First-principles data

VPd5As (space group P4/mmm), Sb substituting for As, 1 in 4 by hybrid DFT (HSE06) -> electronic density of states near the Fermi level (within about 0.4 eV) 0.250 states/eV per atom, degree of spin polarisation around EF 32.67 %, total spin magnetic moment of the cell 8.297 μB, highest spin moment of any atom 2.018 μB
Ag4LaBa3 (space group P4/mmm, No. 123) by TASK -> electronic density of states near the Fermi level (within about 0.4 eV) 0.752 states/eV per atom
CoFeAs (space group P31m, No. 157), Ir_Co, 1 out of 9 by DFT-PBEsol -> electronic density of states near the Fermi level (within about 0.4 eV) 0.806 states/eV per atom, degree of spin polarisation around EF -59.25 %, total spin magnetic moment of the cell 19.4 μB, highest spin moment of any atom 2.156 μB
SnCu5 (space group F-43m, No. 216), V_Cu[0] (6-fold site), supercell of 24 atoms by hybrid DFT (HSE06) -> electronic density of states near the Fermi level (within about 0.4 eV) 0.319 states/eV per atom
SnAu5 (space group C2/m, No. 12) by mTASK -> electronic density of states near the Fermi level (within about 0.4 eV) 0.257 states/eV per atom
Zr3Co2In3 (space group P31m), neutral Co vacancy, 24-atom cell by hybrid DFT (HSE06) -> electronic density of states near the Fermi level (within about 0.4 eV) 0.435 states/eV per atom
Ta3Ti5C4 (space group R3m, No. 160), Hf_Ti (site 1 of 3), 1 out of 20 by hybrid DFT (HSE06) -> electronic density of states near the Fermi level (within about 0.4 eV) 0.434 states/eV per atom
HfZrCS (space group P-6m2), Se substituting for S (next to 6 Hf), 1 in 8 by MS0 -> electronic density of states near the Fermi level (within about 0.4 eV) 0.210 states/eV per atom
TaRu2RhAl2 (space group P4mm), neutral Rh vacancy (site 2 of 2), 48-atom cell by r2SCAN+SOC -> electronic density of states near the Fermi level (within about 0.4 eV) 0.560 states/eV per atom
RuTa2 (space group Cmcm, No. 63) by DFT-PBEsol -> electronic density of states near the Fermi level (within about 0.4 eV) 0.784 states/eV per atom
Cu3AsS4 (space group P-43m, No. 215), Mn_Cu, 1 out of 12 by DFT (r2SCAN) -> electronic density of states near the Fermi level (within about 0.4 eV) 0.313 states/eV per atom, degree of spin polarisation around EF 0.27 %, total spin magnetic moment of the cell 4.733 μB, highest spin moment of any atom 4.178 μB
Mo5V3N8 (space group P-6m2, No. 187), In_Mo (site 1 of 3), 6.67% In doping by DFT (r2SCAN) -> electronic density of states near the Fermi level (within about 0.4 eV) 0.406 states/eV per atom
Al3Cu2Pt3 (space group P4mm, No. 99), Cu_Al[0] (next to 6 Al, 4 Cu and 2 Pt), supercell of 32 atoms by hybrid DFT (HSE06) -> electronic density of states near the Fermi level (within about 0.4 eV) 0.264 states/eV per atom
Al2ZnCu2 (space group P2/c, No. 13), Mg_Zn, 1 out of 6 by DFT-PBEsol -> electronic density of states near the Fermi level (within about 0.4 eV) 0.240 states/eV per atom
W2Nb2S7Se (space group P3m1, No. 156) by r2SCAN+D3(BJ) -> electronic density of states near the Fermi level (within about 0.4 eV) 0.359 states/eV per atom
InNiY (space group P31m, No. 157), Hf_Y, 1 out of 9 by HSE03 -> electronic density of states near the Fermi level (within about 0.4 eV) 0.548 states/eV per atom